Calculated properties

| Crystal | Symmetry | Case | Method | Isotropic ¹³C hyperfine coupling a [MHz] | Axial ¹³C hyperfine coupling b (A∥ = a + 2b) [MHz] | Net spin on the atom (in its Voronoi cell) [electrons] |
|---|---|---|---|---|---|---|
| cubic diamond (C) | - | boron–oxygen defect pair (B_C–O_C), charge 0, spin 1/2, about Cs symmetry, nucleus: C with 4 C at 1.48 to 1.54 Å, 1.48 Å from the atom with the most spin, mean of 2 alike | DD-PBE0 on HSE06 geometries | -26.3 | 1.15 | -0.002 |
| 4H-SiC | #186 | osmium replacing silicon (Os_Si), 4H polytype, charge -1, spin 1/2, on the hexagonal site of Si, about Cs symmetry, nucleus: C with 3 Si at 1.85 to 1.88 Å and 1 Os at 2.00 Å, 2.0 Å from the atom with the most spin, mean of 2 alike | DD-PBE0 on HSE06 geometries | -8.09 | 2.93 | 0.038 |